Computed values

| Formula | Symmetry | Functional | Calculated E_gap [eV] |
|---|---|---|---|
| tetragonal Na2InGaSe4 | I-4 | N12-SX | 2.68 |